Calculated properties

| Crystal | Space group | System | Theory | Remark | Energy relative to the P213 structure [meV/atom] |
|---|---|---|---|---|---|
| TaGe | P6$_{3}$/mmc | - | revTPSS | doubtful: it includes the strain energy of another functional's geometry | 173.9 |
| RuGe | P6$_{3}$/mmc | started as wurtzite | RPA@r2SCAN | - | 628.2 |